Computed values

triclinic C8H12CdCl2N6O6 (space group P-1, triclinic) by r²SCAN+rVV10 -> C45 1.7 GPa, C46 -1.9 GPa, C56 -1.8 GPa
Ca3Cu6As5 (space group Pmmn) by DFT (r2SCAN) -> formation energy from the elements -0.6 eV per atom
rhombohedral Y3PdZn8 (space group R3m, rhombohedral) by DFT (r2SCAN) -> calculated electronic band gap 0.0 eV
La2Pt4AgSn3 (space group P-4m2) by DFT (r2SCAN) -> average Bader volume per La atom 22.7 Å³, average Bader volume per Pt atom 25.2 Å³, average Bader volume per Ag atom 18.8 Å³, average Bader volume per Sn atom 19.6 Å³